compound & symmetry & functional & mean nearest-neighbour (NN) distance of tungsten for a coordination number of 10 [Å] \\
\hline
CrW3Si8 & C222, #21 & r²SCAN & 2.601 \\